compound	theory	remark	adsorption energy from the free atom, in one structure with a surface group's bond to H opened [eV]
Zn₁ on CH$_{3}$-passivated Si(111) (one CH$_{3}$ per top Si atom)	DFT-PBEsol	the same calculation in r2SCAN+rVV10 missed its lab check on metal adatoms	0.283